DFT results

Within r²SCAN on HSE06 geometries, a F–F defect pair (FO–FO) in theta-aluminium oxide (charge -1, spin 1/2, on the O site with 3 Al at a mean 1.83 Å and the O site with 3 Al at a mean 1.79 Å, about C1 symmetry, nucleus: Al with 5 O at 1.88 to 2.04 Å, 2.86 Å from the atom with the most spin) (remark: the isotropic part lacks core polarization) is found to have a ²⁷Al isotropic hyperfine coupling constant of 560 MHz and a b(²⁷Al) = (A<sub>∥</sub> − A<sub>iso</sub>)/2 of 20.8 MHz.
A F–Nb defect pair (F<sub>i</sub>–Nb<sub>Hf</sub>) in monoclinic hafnium dioxide (most stable geometry for each charge state) was studied in HSE06 (remark: not checked against measurements), where its charge-state transition level (1-/0) referenced to the VBM equals 3.95 eV, its pressure coefficient of the (0/-1) charge transition level with respect to the valence band edge equals 13 meV/GPa and its d[E<sub>C</sub> − ε(0/-1)]/dP equals -13 meV/GPa.
Within PBEsol at r²SCAN's lattice, N on the O site (NO) in periclase (magnesium monoxide) (Cs geometry, charge q = +4) is found to have an average N–O bond length over 2 bonds to the defect N of 1.395 Å.
S on the Ir site at the coincidence interface between IrAl(110) and Ta-terminated TaN(0001) in the WC structure (substituting at the Ir site of greatest compression, areal density one solute per 1.14 nm², 9:16 cell matching, rotation angle 5.9°, TaN in-plane strains of -0.4% and -4.2%) was studied in r2SCAN (remark: not checked against measurements; an idealized interface, with no sites tried inside the TaN), where its solute binding energy relative to a substitutional site in bulk IrAl, negative if bound equals 0.35 eV.
The reaction Ge-Ge + NH3 → Ge-NH2 + H-Ge of one molecule with one Ge-Ge bond in GeSe in the amorphous state (at one 2.5 Å bond picked for a low transition state, with the attacked Ge bonded to 4 Ge, and the leaving Ge to 3 Se and 1 Ge at angles of 92°, 93° and 148° to the bond) was studied in rev-vdW-DF2 on r²SCAN+rVV10 geometries (remark: barely checked against measurements; a learned potential made the glass; probably about 0.2 eV too low, to judge by coupled cluster on molecules; a higher saddle may lie on the way), where its transition-state energy relative to the gas-phase molecule and pristine glass equals 1.43 eV and its transition-state energy above the molecule's lowest state beside the bond equals 0.97 eV.
Within r²SCAN+rVV10//rev-vdW-DF2, solid C15H30N3S6Sb (SMILES CCN(CC)C(=S)[S][Sb]([S]C(=S)N(CC)CC)[S]C(=S)N(CC)CC) (molecular solid with P21/c symmetry, 4-formula-unit primitive cell, idealized ordered version of a disordered crystal) (remark: the same calculation in rev-vdW-DF2 missed its lab check on differences between like compounds; melting and decomposition are ignored; a very soft mode may overstate the entropy and pressure) is found to have a decimal logarithm of the saturated vapour pressure in Pa at 25 °C of -14.2, a decimal logarithm of the saturated vapour pressure in Pa at 275 °C of 1.4, a decimal logarithm of the saturated vapour pressure in Pa at 325 °C of 2.9, a decimal logarithm of the saturated vapour pressure in Pa at 375 °C of 4.2 and a sublimation temperature T<sub>sub</sub> at a vapour pressure of 1 mmHg of 572 K.
Within ωB97M-V/C-PCM//B3LYP-D4, the oxidation of the Ge-Ge bond in the GeH<sub>2</sub>(OH)-GeH<sub>3</sub> cluster (a model for germanium) by H<sub>2</sub>O<sub>2</sub> in the presence of NH<sub>3</sub> in aqueous medium (1 mol dm⁻³ preassociated etchant, 3 further water molecules treated explicitly, oxidation in one elementary step) (remark: this method missed its lab check; ωB97M-V's barriers for Ge and SiGe are far above those from measured etch rates) is found to have an activation free energy at 25 °C (largest rise from the reactants or any earlier minimum) of 109.0 kJ/mol and a log₁₀(k<sub>TST</sub>/s⁻¹) per bond (25 °C, [preassociated etchant] = 1 M) of -6.3.
Zn_In with added H near the a-HfO<sub>2</sub>/a-In<sub>2</sub>O<sub>3</sub> interface (in the amorphous In<sub>2</sub>O<sub>3</sub>, 3.1 Å away from interface 1) was studied in HISS (remark: one site in one model; its depth differs with its charge; not checked against measurements), where its E<sub>b</sub>(H) at E<sub>F</sub> = E<sub>C</sub> of a-In<sub>2</sub>O<sub>3</sub> (vs. free H atom, E<sub>b</sub> > 0 means bound) equals 4.20 eV.